Simulation summary

With GGA-PBEsol, we obtain for a film with its surfaces parallel to the (001) planes of Mo (molybdenum) (ca. 8 Å thick, outermost molybdenum exchanged for iron) an average nearest-neighbour interatomic distance of 2.446 Å, a thickness between the outermost atoms of 7.082 Å and a distance from a substituent to the closest unsubstituted atom of the slab of 2.237 Å.

Calculations on a neutral vacancy on the Sn sublattice (V_Sn) (site 1 of 4) in monoclinic ordered Sn₀.₄Si₀.₆ [Cm] (periodic cell with 30 atoms) with GGA-PBEsol (remark: doubtful: a label or description may not fit the structure that was computed) yield a N(E) within ~0.4 eV of EF of 0.162 states/eV per atom.

Calculations on the (010) surface plane of orthorhombic MgY₃Ir₃Zn₂ [Amm2] (6.1 Å thin film) with SG4 yield a N(E) within ~0.2 eV of EF of 0.548 states/eV per atom.

Calculations on triclinic YScAgHg₃ [P1] with GAM (remark: doubtful: the cells may differ in a second way, such as a distortion that only some of them made, so their differences needn't come from the stated change) yield a N(E) within ~0.4 eV of EF of 0.580 states/eV per atom.